r²SCAN predicts that Lu3O4F (space group No. 15) has a theoretical band gap of 2.64 eV.

r²SCAN gives HfMn6Sn6 (space group No. 191) a theoretical band gap of 0.00 eV.

r2SCAN+U predicts that Cs3MnCl5 (space group I4/mcm) has a theoretical band gap of 4.84 eV.

HSEsol gives Li2CdI4 (space group No. 121) a theoretical band gap of 4.01 eV.

r2SCAN+U+rVV10 gives RbCoCl3 (space group Pm-3m) a theoretical band gap of 3.18 eV.

PBE predicts that ZrTiGa (space group No. 194) has a theoretical band gap of 0.00 eV.

GW (G0W0@r2SCAN) gives Sr2HfGeO6 (space group C2/m) (start: r²SCAN) a theoretical band gap of 7.23 eV.

r²SCAN gives KSrTiNbO6 (space group Pmn21) a theoretical band gap of 2.51 eV.